Computed values

Calculations on Be(Si) in zinc-blende silicon carbide (3C, charge state -1, S = 1/2, approx. C_3v symmetry) with HSE06 yield a total net spin on beryllium atoms of 0.05 electrons, a total net spin on carbon atoms of 0.90 electrons and a total net spin on silicon atoms of 0.04 electrons.